Calculations on Pu$_{3}$ZnBa$_{4}$O$_{12}$ (P-1) with r2SCAN+U yield a formation enthalpy of -3.1 eV/atom.
Calculations on Ca4Pd3Ga (Pmm2) with DFT-r2SCAN yield a formation enthalpy of -0.7 eV/atom.
With DFT-r2SCAN, we obtain for cubic Laves phase Rh$_{2}$Pu a formation enthalpy of -0.6 eV/atom. Experiment gives it a formation enthalpy of -0.62 eV/atom (298 K, Knudsen effusion mass spectrometry).
Calculations on LiGe$_{3}$SbTe$_{5}$ (R3m) with r2SCAN+rVV10 yield a formation enthalpy of -0.2 eV/atom.
With DFT-r2SCAN, we obtain for SnFe$_{4}$Sb$_{12}$ (Im-3) a formation enthalpy of 0.1 eV/atom.
Calculations on PdFe$_{2}$Zr$_{3}$ (P4/mmm) with DFT-r2SCAN yield a formation enthalpy of -0.3 eV/atom.
With r2SCAN+U, we obtain for pyroxene NiCaGe$_{2}$O$_{6}$ a formation enthalpy of -2.2 eV/atom.
Calculations on PdRh$_{2}$Si$_{2}$ (P4/mbm) with DFT-r2SCAN yield a formation enthalpy of -0.7 eV/atom.
Calculations on PdCa$_{3}$Si$_{3}$ (C2/m) with DFT-r2SCAN yield a formation enthalpy of -0.7 eV/atom.
Calculations on VNpTlO$_{6}$ (C2) with DFT-r2SCAN yield a formation enthalpy of -2.5 eV/atom.
With r2SCAN+U, we obtain for PaFeKO$_{5}$ (C2/c) a formation enthalpy of -2.5 eV/atom.
Calculations on Sn$_{5}$Co$_{2}$Sc$_{4}$ (P2/m) with DFT-r2SCAN yield a formation enthalpy of -0.4 eV/atom.